DFT results

r²SCAN predicts that CrRh8 (space group #139) has a reflectance (450 nm) of 74 %, a reflectance (550 nm) of 75 %, a reflectance (633 nm) of 79 % and a reflectance (650 nm) of 79 %.
r²SCAN+rVV10 gives Y2InAs (space group #63) a states at the Fermi level of 0.54 per eV per atom.
r²SCAN predicts that HfZr3As2P2 (space group P3m1) has an electrons per atom (filled shells, Hf 5d) of 3.1, an electrons per atom (filled shells, Zr 4d) of 3.1, a band centre from the Fermi level (filled shells, Zr 4d) of -3.10 eV, an electrons per atom (filled shells, As 4s) of 1.5, a band centre from the Fermi level (filled shells, As 4s) of -11.36 eV and an electrons per atom (filled shells, As 4p) of 3.8.
r²SCAN gives Cu3Zn2Si (space group #194) an interband ε2 (0.5 eV) of 35, an interband ε2 (0.75 eV) of 25, an interband ε2 (1 eV) of 20, an interband ε2 (1.25 eV) of 31, an interband ε2 (1.5 eV) of 37 and an interband ε2 (2 eV) of 36.